First-principles data

r²SCAN+U gives Y2MnPdO6 (P21/c) a Pugh's ductility index (B/G) of 2.53, a longitudinal sound velocity vL of 6.75 km/s, a shear wave velocity of 3.44 km/s, an average speed of sound of 3.85 km/s, a Debye characteristic temperature of 507 K and a minimum lattice thermal conductivity of 1.5 W/mK. r²SCAN+rVV10 predicts that C9H16DyNaO9 (P-1) has a Pugh's ductility index (B/G) of 1.64, a longitudinal sound velocity vL of 3.25 km/s, a shear wave velocity of 1.89 km/s, an average speed of sound of 2.09 km/s, a Debye characteristic temperature of 297 K and a minimum lattice thermal conductivity of 0.89 W/mK. r²SCAN+rVV10 gives BaAuAs2 (Cmcm) (remark: metallic, and in good metals electrons carry most of the heat) a Pugh's ductility index (B/G) of 2.49, a longitudinal sound velocity vL of 3.59 km/s, a shear wave velocity of 1.83 km/s, an average speed of sound of 2.05 km/s, a Debye characteristic temperature of 210 K and a minimum lattice thermal conductivity of 0.48 W/mK. r²SCAN gives Ti3NbRh2 (P4/mmm) (remark: metallic, and in good metals electrons carry most of the heat) a Pugh's ductility index (B/G) of 4.19, a longitudinal sound velocity vL of 5.47 km/s, a shear wave velocity of 2.33 km/s, an average speed of sound of 2.63 km/s, a Debye characteristic temperature of 314 K and a minimum lattice thermal conductivity of 0.91 W/mK. r²SCAN+U gives Mg2Cr3O8 (P-1) a Pugh's ductility index (B/G) of 2.37, a longitudinal sound velocity vL of 7.44 km/s, a shear wave velocity of 3.87 km/s, an average speed of sound of 4.33 km/s, a Debye characteristic temperature of 593 K and a minimum lattice thermal conductivity of 1.8 W/mK. r²SCAN gives CsCo2P2 (I4/mmm) (remark: metallic, and in good metals electrons carry most of the heat) a Pugh's ductility index (B/G) of 1.38, a longitudinal sound velocity vL of 4.82 km/s, a shear wave velocity of 2.93 km/s, an average speed of sound of 3.23 km/s, a Debye characteristic temperature of 357 K and a minimum lattice thermal conductivity of 0.82 W/mK. r²SCAN predicts that Ca2Si9B36C (Cm) (remark: metallic, and in good metals electrons carry most of the heat) has a Pugh's ductility index (B/G) of 1.45, a longitudinal sound velocity vL of 11.2 km/s, a shear wave velocity of 6.73 km/s, an average speed of sound of 7.45 km/s, a Debye characteristic temperature of 1025 K and a minimum lattice thermal conductivity of 2.9 W/mK. r²SCAN predicts that Mg4NbPt5 (P4/mmm) (remark: metallic, and in good metals electrons carry most of the heat) has a Pugh's ductility index (B/G) of 2.08, a longitudinal sound velocity vL of 4.48 km/s, a shear wave velocity of 2.43 km/s, an average speed of sound of 2.71 km/s, a Debye characteristic temperature of 323 K and a minimum lattice thermal conductivity of 0.83 W/mK. r²SCAN predicts that Sc2ZnIn5 (Amm2) (remark: metallic, and in good metals electrons carry most of the heat) has a Pugh's ductility index (B/G) of 2.53, a longitudinal sound velocity vL of 3.86 km/s, a shear wave velocity of 1.96 km/s, an average speed of sound of 2.20 km/s, a Debye characteristic temperature of 235 K and a minimum lattice thermal conductivity of 0.56 W/mK. r²SCAN+U predicts that SrV4O8 (C2/m) has a Pugh's ductility index (B/G) of 2.05, a longitudinal sound velocity vL of 5.90 km/s, a shear wave velocity of 3.21 km/s, an average speed of sound of 3.58 km/s, a Debye characteristic temperature of 446 K and a minimum lattice thermal conductivity of 1.2 W/mK. r²SCAN gives Mg2Sb (I4/mmm) (remark: metallic, and in good metals electrons carry most of the heat) a Pugh's ductility index (B/G) of 2.40, a longitudinal sound velocity vL of 4.41 km/s, a shear wave velocity of 2.28 km/s, an average speed of sound of 2.56 km/s, a Debye characteristic temperature of 266 K and a minimum lattice thermal conductivity of 0.61 W/mK. r²SCAN+U gives BiFeO3 (C2/c) a Pugh's ductility index (B/G) of 1.79, a longitudinal sound velocity vL of 4.97 km/s, a shear wave velocity of 2.81 km/s, an average speed of sound of 3.13 km/s, a Debye characteristic temperature of 402 K and a minimum lattice thermal conductivity of 1.1 W/mK. r²SCAN gives Hf2FeCoRh2Al2 (P-4m2) (remark: metallic, and in good metals electrons carry most of the heat) a Pugh's ductility index (B/G) of 1.81, a longitudinal sound velocity vL of 5.62 km/s, a shear wave velocity of 3.17 km/s, an average speed of sound of 3.52 km/s, a Debye characteristic temperature of 430 K and a minimum lattice thermal conductivity of 1.1 W/mK. r²SCAN predicts that Sc2TiAgN (P4/mmm) (remark: metallic, and in good metals electrons carry most of the heat) has a Pugh's ductility index (B/G) of 1.50, a longitudinal sound velocity vL of 6.69 km/s, a shear wave velocity of 3.97 km/s, an average speed of sound of 4.40 km/s, a Debye characteristic temperature of 518 K and a minimum lattice thermal conductivity of 1.3 W/mK. r²SCAN predicts that EuAgAs (P63/mmc) (remark: metallic, and in good metals electrons carry most of the heat) has a Pugh's ductility index (B/G) of 1.69, a longitudinal sound velocity vL of 3.66 km/s, a shear wave velocity of 2.10 km/s, an average speed of sound of 2.34 km/s, a Debye characteristic temperature of 242 K and a minimum lattice thermal conductivity of 0.53 W/mK. r²SCAN predicts that Cu5GeP (P4/mmm) (remark: metallic, and in good metals electrons carry most of the heat) has a Pugh's ductility index (B/G) of 2.66, a longitudinal sound velocity vL of 5.14 km/s, a shear wave velocity of 2.57 km/s, an average speed of sound of 2.88 km/s, a Debye characteristic temperature of 366 K and a minimum lattice thermal conductivity of 1.0 W/mK. r²SCAN gives LaYNi2Ga2 (P-3m1) (remark: metallic, and in good metals electrons carry most of the heat) a Pugh's ductility index (B/G) of 5.25, a longitudinal sound velocity vL of 3.95 km/s, a shear wave velocity of 1.54 km/s, an average speed of sound of 1.75 km/s, a Debye characteristic temperature of 192 K and a minimum lattice thermal conductivity of 0.53 W/mK. r²SCAN+rVV10 predicts that SrGe3Se4 (Pm) has a Pugh's ductility index (B/G) of 1.64, a longitudinal sound velocity vL of 3.64 km/s, a shear wave velocity of 2.11 km/s, an average speed of sound of 2.34 km/s, a Debye characteristic temperature of 240 K and a minimum lattice thermal conductivity of 0.52 W/mK. r²SCAN predicts that Ca4Ag3Ga (P4/mmm) (remark: metallic, and in good metals electrons carry most of the heat) has a Pugh's ductility index (B/G) of 2.03, a longitudinal sound velocity vL of 3.83 km/s, a shear wave velocity of 2.09 km/s, an average speed of sound of 2.33 km/s, a Debye characteristic temperature of 238 K and a minimum lattice thermal conductivity of 0.52 W/mK. r²SCAN gives Mg7In5 (C2/m) (remark: metallic, and in good metals electrons carry most of the heat) a Pugh's ductility index (B/G) of 3.79, a longitudinal sound velocity vL of 3.67 km/s, a shear wave velocity of 1.62 km/s, an average speed of sound of 1.83 km/s, a Debye characteristic temperature of 191 K and a minimum lattice thermal conductivity of 0.47 W/mK. r²SCAN predicts that La2TiZnSb2O2 (P-4m2) (remark: metallic, and in good metals electrons carry most of the heat) has a Pugh's ductility index (B/G) of 2.00, a longitudinal sound velocity vL of 4.24 km/s, a shear wave velocity of 2.32 km/s, an average speed of sound of 2.59 km/s, a Debye characteristic temperature of 276 K and a minimum lattice thermal conductivity of 0.64 W/mK. r²SCAN gives Ca2YScS4 (P2/m) (remark: metallic, and in good metals electrons carry most of the heat) a Pugh's ductility index (B/G) of 1.47, a longitudinal sound velocity vL of 6.70 km/s, a shear wave velocity of 4.00 km/s, an average speed of sound of 4.43 km/s, a Debye characteristic temperature of 478 K and a minimum lattice thermal conductivity of 1.1 W/mK. r²SCAN predicts that DyMoB4 (Pbam) has a Pugh's ductility index (B/G) of 1.11, a longitudinal sound velocity vL of 7.89 km/s, a shear wave velocity of 5.05 km/s, an average speed of sound of 5.55 km/s, a Debye characteristic temperature of 753 K and a minimum lattice thermal conductivity of 2.1 W/mK. r²SCAN predicts that YAgO2 (P63/mmc) has a Pugh's ductility index (B/G) of 3.79, a longitudinal sound velocity vL of 5.21 km/s, a shear wave velocity of 2.30 km/s, an average speed of sound of 2.60 km/s, a Debye characteristic temperature of 304 K and a minimum lattice thermal conductivity of 0.84 W/mK.